Relaxed structures from a DFT study of an adlayer of EtCp on Rh(100)

They can include metastable forms and reference structures, such as a clean host or a free molecule. Learned potentials proposed many of the starting structures, and made any amorphous part.

A slab (C49H63Rh125), relaxed in rev-vdW-DF2 with the first 75 atoms held:
237
Lattice="13.4753 0 0 0 13.4753 0 0 0 27.5" pbc="T T F"
Rh 0 0 6
Rh 2.695 0 6
Rh 5.39 0 6
Rh 8.085 0 6
Rh 10.78 0 6
Rh 0 2.695 6
Rh 2.695 2.695 6
Rh 5.39 2.695 6
Rh 8.085 2.695 6
Rh 10.78 2.695 6
Rh 0 5.39 6
Rh 2.695 5.39 6
Rh 5.39 5.39 6
Rh 8.085 5.39 6
Rh 10.78 5.39 6
Rh 0 8.085 6
Rh 2.695 8.085 6
Rh 5.39 8.085 6
Rh 8.085 8.085 6
Rh 10.78 8.085 6
Rh 0 10.78 6
Rh 2.695 10.78 6
Rh 5.39 10.78 6
Rh 8.085 10.78 6
Rh 10.78 10.78 6
Rh 1.348 1.348 7.906
Rh 4.043 1.348 7.906
Rh 6.738 1.348 7.906
Rh 9.433 1.348 7.906
Rh 12.128 1.348 7.906
Rh 1.348 4.043 7.906
Rh 4.043 4.043 7.906
Rh 6.738 4.043 7.906
Rh 9.433 4.043 7.906
Rh 12.128 4.043 7.906
Rh 1.348 6.738 7.906
Rh 4.043 6.738 7.906
Rh 6.738 6.738 7.906
Rh 9.433 6.738 7.906
Rh 12.128 6.738 7.906
Rh 1.348 9.433 7.906
Rh 4.043 9.433 7.906
Rh 6.738 9.433 7.906
Rh 9.433 9.433 7.906
Rh 12.128 9.433 7.906
Rh 1.348 12.128 7.906
Rh 4.043 12.128 7.906
Rh 6.738 12.128 7.906
Rh 9.433 12.128 7.906
Rh 12.128 12.128 7.906
Rh 0 0 9.811
Rh 2.695 0 9.811
Rh 5.39 0 9.811
Rh 8.085 0 9.811
Rh 10.78 0 9.811
Rh 0 2.695 9.811
Rh 2.695 2.695 9.811
Rh 5.39 2.695 9.811
Rh 8.085 2.695 9.811
Rh 10.78 2.695 9.811
Rh 0 5.39 9.811
Rh 2.695 5.39 9.811
Rh 5.39 5.39 9.811
Rh 8.085 5.39 9.811
Rh 10.78 5.39 9.811
Rh 0 8.085 9.811
Rh 2.695 8.085 9.811
Rh 5.39 8.085 9.811
Rh 8.085 8.085 9.811
Rh 10.78 8.085 9.811
Rh 0 10.78 9.811
Rh 2.695 10.78 9.811
Rh 5.39 10.78 9.811
Rh 8.085 10.78 9.811
Rh 10.78 10.78 9.811
Rh 1.347 1.341 11.716
Rh 4.055 1.343 11.691
Rh 12.13 1.329 11.703
Rh 6.748 1.365 11.741
Rh 9.425 1.364 11.73
Rh 1.356 4.046 11.743
Rh 4.061 4.05 11.737
Rh 9.453 4.075 11.749
Rh 12.153 4.06 11.739
Rh 1.33 6.711 11.722
Rh 4.065 6.731 11.693
Rh 12.106 6.736 11.731
Rh 1.318 9.426 11.736
Rh 4.026 9.444 11.712
Rh 6.718 9.423 11.728
Rh 9.427 9.422 11.721
Rh 12.119 9.429 11.744
Rh 1.321 12.122 11.734
Rh 4.025 12.118 11.714
Rh 6.726 12.14 11.723
Rh 9.424 12.143 11.718
Rh 12.123 12.122 11.748
Rh 6.743 4.056 11.774
Rh 6.746 6.729 11.769
Rh 9.442 6.75 11.758
Rh 2.705 0.015 13.528
Rh 8.097 0.03 13.525
Rh 0.003 2.665 13.537
Rh 10.807 2.656 13.547
Rh 2.691 8.066 13.502
Rh 5.349 10.779 13.505
Rh 10.735 10.795 13.523
Rh 2.738 2.656 13.587
Rh 5.363 2.663 13.577
Rh 8.149 2.713 13.643
Rh 2.73 5.425 13.573
Rh 8.148 5.411 13.613
Rh 5.382 8.114 13.634
Rh 8.082 8.138 13.591
Rh 13.464 8.061 13.55
Rh -0.001 10.759 13.649
Rh 2.679 10.837 13.611
Rh 0.006 13.435 13.628
Rh 0.072 5.299 13.713
Rh 10.818 5.338 13.679
Rh 5.339 5.378 13.7
Rh 7.974 10.834 13.666
Rh 5.436 13.446 13.664
Rh 10.741 13.472 13.661
Rh 10.731 8.166 13.786
H 7.106 2.879 15.422
H 6.898 5.383 15.35
C 12.179 7.554 15.431
H 0.494 9.2 15.374
H 2.924 10.076 15.422
C 3.088 0.467 15.529
C 3.346 1.927 15.518
C 11.244 1.992 15.5
C 12.673 2.305 15.467
C 3.179 6.163 15.52
C 11.078 6.569 15.537
C 13.418 6.76 15.451
C 3.038 7.633 15.513
C 10.141 10.552 15.498
C 13.419 1.068 15.552
C 4.82 2.088 15.563
C 5.336 7.133 15.638
C 4.381 8.199 15.576
C 8.451 8.862 15.568
C 9.915 9.094 15.568
C 8.824 11.182 15.595
C 4.372 13.266 15.603
C 12.486 13.454 15.601
C 11.12 0.524 15.692
C 5.428 0.751 15.7
C 7.857 4.954 15.72
C 11.644 5.257 15.695
C 4.618 5.845 15.718
C 0.677 10.226 15.735
C 7.81 10.175 15.746
C 7.942 3.504 15.807
C 13.104 5.383 15.808
C 2.069 10.648 15.848
H 13.053 3.195 15.931
H 0.834 7.191 15.886
H 4.458 12.238 15.949
H 8.689 12.208 15.917
H 0.932 1.051 15.992
H 10.122 6.774 16.002
H 4.546 9.2 15.962
H 10.998 10.979 16.026
H 12.733 12.49 16.045
H 2.257 0.01 16.068
H 7.514 1.018 16.144
H 2.722 2.588 16.14
H 10.549 2.632 16.053
H 5.239 2.905 16.144
H 2.467 5.575 16.104
H 6.323 7.245 16.08
H 2.258 8.135 16.094
H 12.194 8.441 16.065
H 11.094 4.474 16.22
H 8.069 8.034 16.175
H 10.436 8.603 16.394
H 5.949 11.085 16.416
C 6.641 0.482 16.544
H 6.877 12.89 16.471
C 6.673 10.318 16.727
H 9.288 0.398 16.844
H 1.28 4.272 16.764
H 6.135 9.367 16.786
C 10.342 0.099 16.929
C 8.48 5.471 16.895
C 0.031 10.682 16.939
C 8.628 3.201 17.003
H 4.11 4.204 17.004
H 5.859 4.533 16.978
C 0.336 4.778 17.031
C 4.866 5.003 16.97
H 10.36 12.485 17.047
C 2.21 11.343 17.057
H 8.526 6.514 17.207
H 12.47 10.492 17.223
H 8.809 2.21 17.406
H 13.164 4 17.466
H 3.136 11.744 17.467
C 8.965 4.408 17.666
C 0.956 11.363 17.731
H 1.317 6.571 17.871
C 6.395 0.851 18.016
H 6.186 1.925 18.132
C 0.576 5.807 18.146
C 7.213 10.631 18.133
C 10.951 0.706 18.206
H 10.957 1.805 18.179
C 4.73 5.85 18.247
H 7.75 11.591 18.16
H 11.989 0.37 18.336
H 3.769 6.388 18.277
H 5.537 6.595 18.319
H 5.538 0.286 18.418
H 0.776 0.6 18.439
H 13.114 6.327 18.401
H 7.916 9.847 18.459
H 7.275 0.612 18.635
H 10.686 4.104 18.912
H 6.391 10.677 18.863
C 9.665 4.524 18.988
H 2.33 13.456 19.031
H 10.379 0.39 19.093
H 4.787 5.205 19.137
H 0.942 5.299 19.052
C 0.713 11.983 19.077
H 9.793 5.592 19.234
C 1.242 13.419 19.192
H 13.108 11.96 19.297
H 8.808 2.741 19.917
H 1.194 11.367 19.858
C 8.919 3.815 20.127
H 1.035 0.364 20.187
H 7.91 4.237 20.249
H 9.455 3.92 21.081

A slab (C49H63Rh125), relaxed in rev-vdW-DF2 with the first 75 atoms held:
237
Lattice="13.4753 0 0 0 13.4753 0 0 0 27.5" pbc="T T F"
Rh 0 0 6
Rh 2.695 0 6
Rh 5.39 0 6
Rh 8.085 0 6
Rh 10.78 0 6
Rh 0 2.695 6
Rh 2.695 2.695 6
Rh 5.39 2.695 6
Rh 8.085 2.695 6
Rh 10.78 2.695 6
Rh 0 5.39 6
Rh 2.695 5.39 6
Rh 5.39 5.39 6
Rh 8.085 5.39 6
Rh 10.78 5.39 6
Rh 0 8.085 6
Rh 2.695 8.085 6
Rh 5.39 8.085 6
Rh 8.085 8.085 6
Rh 10.78 8.085 6
Rh 0 10.78 6
Rh 2.695 10.78 6
Rh 5.39 10.78 6
Rh 8.085 10.78 6
Rh 10.78 10.78 6
Rh 1.348 1.348 7.906
Rh 4.043 1.348 7.906
Rh 6.738 1.348 7.906
Rh 9.433 1.348 7.906
Rh 12.128 1.348 7.906
Rh 1.348 4.043 7.906
Rh 4.043 4.043 7.906
Rh 6.738 4.043 7.906
Rh 9.433 4.043 7.906
Rh 12.128 4.043 7.906
Rh 1.348 6.738 7.906
Rh 4.043 6.738 7.906
Rh 6.738 6.738 7.906
Rh 9.433 6.738 7.906
Rh 12.128 6.738 7.906
Rh 1.348 9.433 7.906
Rh 4.043 9.433 7.906
Rh 6.738 9.433 7.906
Rh 9.433 9.433 7.906
Rh 12.128 9.433 7.906
Rh 1.348 12.128 7.906
Rh 4.043 12.128 7.906
Rh 6.738 12.128 7.906
Rh 9.433 12.128 7.906
Rh 12.128 12.128 7.906
Rh 0 0 9.811
Rh 2.695 0 9.811
Rh 5.39 0 9.811
Rh 8.085 0 9.811
Rh 10.78 0 9.811
Rh 0 2.695 9.811
Rh 2.695 2.695 9.811
Rh 5.39 2.695 9.811
Rh 8.085 2.695 9.811
Rh 10.78 2.695 9.811
Rh 0 5.39 9.811
Rh 2.695 5.39 9.811
Rh 5.39 5.39 9.811
Rh 8.085 5.39 9.811
Rh 10.78 5.39 9.811
Rh 0 8.085 9.811
Rh 2.695 8.085 9.811
Rh 5.39 8.085 9.811
Rh 8.085 8.085 9.811
Rh 10.78 8.085 9.811
Rh 0 10.78 9.811
Rh 2.695 10.78 9.811
Rh 5.39 10.78 9.811
Rh 8.085 10.78 9.811
Rh 10.78 10.78 9.811
Rh 1.352 1.346 11.713
Rh 4.048 1.34 11.694
Rh 12.121 1.334 11.692
Rh 6.745 1.367 11.734
Rh 9.431 1.352 11.729
Rh 9.411 4.033 11.726
Rh 12.116 4.033 11.732
Rh 4.024 4.065 11.72
Rh 6.723 4.066 11.745
Rh 1.347 6.729 11.743
Rh 6.73 6.749 11.747
Rh 9.41 6.724 11.735
Rh 12.128 6.722 11.705
Rh 4.042 6.777 11.738
Rh 6.728 9.434 11.732
Rh 9.452 9.425 11.717
Rh 12.15 9.421 11.718
Rh 1.379 12.11 11.729
Rh 9.445 12.13 11.719
Rh 12.143 12.096 11.715
Rh 6.732 12.156 11.732
Rh 1.322 4.06 11.753
Rh 1.369 9.401 11.766
Rh 4.039 9.44 11.778
Rh 4.059 12.133 11.757
Rh 8.088 0.03 13.517
Rh 2.711 2.7 13.548
Rh 5.362 2.696 13.547
Rh 10.736 5.353 13.539
Rh 8.106 8.127 13.548
Rh 10.825 10.754 13.51
Rh 0.003 13.453 13.499
Rh 2.692 0.027 13.592
Rh 10.81 2.641 13.592
Rh 13.446 2.633 13.58
Rh 8.131 2.703 13.618
Rh 2.62 5.393 13.613
Rh 5.357 5.416 13.57
Rh 8.05 5.383 13.649
Rh 10.764 8.061 13.608
Rh 13.466 8.059 13.55
Rh 0.017 10.763 13.637
Rh 2.699 10.832 13.626
Rh 5.442 10.806 13.576
Rh 10.748 13.429 13.647
Rh 5.45 0.053 13.704
Rh 13.407 5.312 13.713
Rh 8.19 10.849 13.657
Rh 2.633 8.083 13.759
Rh 5.465 8.17 13.787
H 6.426 4.817 15.371
C 4.881 6.665 15.445
C 13.084 6.795 15.448
H 0.601 9.221 15.415
C 13.133 0.371 15.501
C 2.869 0.957 15.537
C 12.918 1.831 15.499
C 3.353 2.341 15.527
C 4.838 2.288 15.547
C 4.016 5.483 15.464
C 11.976 7.767 15.473
C 7.878 8.859 15.51
H 2.92 10.272 15.548
C 4.02 0.076 15.551
C 11.447 2.048 15.561
H 7.574 2.546 15.577
C 11.073 5.586 15.576
C 2.64 5.909 15.647
C 10.749 7.01 15.55
C 3.972 7.83 15.552
C 6.414 9.001 15.563
C 6.091 10.452 15.553
C 7.38 11.143 15.643
C 11.834 13.206 15.568
C 10.812 0.725 15.688
C 5.229 0.865 15.708
C 7.48 4.809 15.701
C 12.544 5.457 15.692
C 8.457 10.194 15.69
C 0.656 10.284 15.702
C 2.633 7.372 15.849
C 2.002 10.838 15.848
H 4.356 4.553 15.907
H 0.542 7.054 15.909
H 11.74 12.183 15.914
H 3.981 12.536 15.928
C 8.007 3.483 15.994
H 9.847 7.367 16.035
H 12.11 8.721 15.977
H 10.523 9.786 16.009
H 7.473 12.169 15.979
H 0.486 13.365 16.022
H 1.954 0.704 16.063
H 0.123 2.451 16.089
H 11.024 2.882 16.128
H 5.395 3.024 16.136
H 2.82 3.102 16.11
H 10.411 4.893 16.104
H 5.781 6.626 16.053
H 8.307 8.037 16.082
H 4.252 8.735 16.084
H 1.933 5.266 16.171
H 5.249 10.806 16.169
H 9.1 13.044 16.207
H 8.899 1.297 16.388
H 5.978 8.433 16.388
C 9.606 0.481 16.541
C 9.717 10.365 16.487
H 10.033 11.413 16.474
H 7.168 0.773 16.688
H 0.598 4.38 16.849
C 7.861 5.638 16.827
C 13.371 10.769 16.822
C 6.125 0.499 16.875
C 13.022 4.695 16.921
H 12.432 3.779 17.032
H 7.567 6.671 16.993
H 12.337 10.511 17.045
C 1.993 11.639 17.006
H 6.091 12.885 17.015
C 8.698 3.551 17.203
C 2.108 7.952 17.17
H 2.391 9.011 17.233
H 1.017 7.939 17.293
H 2.837 12.163 17.453
C 0.703 11.6 17.6
H 9.184 2.741 17.739
C 8.589 4.88 17.727
C 9.521 9.911 17.944
C 9.976 0.346 18.026
H 9.218 8.854 18
C 5.66 1.159 18.184
H 5.811 2.248 18.168
C 12.815 5.531 18.195
H 13.469 6.412 18.223
H 10.589 12.924 18.2
H 11.776 5.886 18.261
H 3.848 7.252 18.302
H 4.592 0.963 18.37
H 10.561 1.213 18.376
H 2.46 6.146 18.381
C 2.748 7.207 18.353
H 8.742 10.513 18.439
H 10.452 10.019 18.52
H 13.147 13.218 18.546
H 9.072 0.267 18.652
C 0.308 12.359 18.834
H 6.232 0.757 19.035
H 13.026 4.926 19.091
C 9.064 5.306 19.084
H 9.254 6.393 19.092
H 10.024 4.816 19.318
H 2.433 7.668 19.302
H 1.214 12.796 19.288
H 12.108 11.107 19.464
C 13.043 11.514 19.875
H 7.087 5.465 19.995
H 7.851 3.876 20.203
C 8.045 4.959 20.182
H 0.186 10.663 20.198
H 12.785 12.112 20.761
H 8.409 5.261 21.175
